{"formula": "InGaNSb", "sg": "P3m1", "xc": "HSE06", "calculated bandgap [eV]": 0.0}